Computed values

Calculations on the (0 0 1) facet of beta-gallium oxyhydroxide with r2SCAN (remark: may be polar) yield a surface energy per unit area of 0.94 J/m2.
With r2SCAN, we obtain for the (221) surface of Ti2NbAl in Cmcm a surface energy per unit area of 2.13 J/m2.
Calculations on the (1 1 2) facet of E-phase NiSiTi (ISPIN = 1) with r2SCAN yield a surface energy per unit area of 2.37 J/m2.
Calculations on the (11-1) surface of Na4MgSi2Se6 in C2 with r2SCAN yield a surface energy per unit area of 0.35 J/m2.
With r2SCAN, we obtain for the (1 0 0) facet of P2Pd3Ra in C2/m, No. 12 a surface energy per unit area of 0.71 J/m2.
Calculations on the (0 1 0) facet of Er3N4Zr in Cmmm, No. 65 with r2SCAN yield a surface energy per unit area of 1.35 J/m2.
Calculations on the (10-14) facet of ordered Ga0.5Al0.5PO4 in P3121, No. 152 with r2SCAN yield a surface energy per unit area of 0.80 J/m2.
Calculations on the (10-13) facet of AsCaCu in P63/mmc, No. 194 with r2SCAN+rVV10 yield a surface energy per unit area of 1.18 J/m2.
Calculations on the (11-23) facet of KPZn in P63/mmc, No. 194 with r2SCAN yield a surface energy per unit area of 0.55 J/m2.
With r2SCAN, we obtain for the (3 1 2) facet of CaCu2Zn9 in I41/amd, No. 141 a surface energy per unit area of 1.26 J/m2.
With r2SCAN, we obtain for the (101) surface of AlV2O4 in Fd-3m a surface energy per unit area of 2.22 J/m2.
With r2SCAN, we obtain for the (0 1 1) facet of GeMn8 in Fmmm, No. 69 a surface energy per unit area of 1.55 J/m2.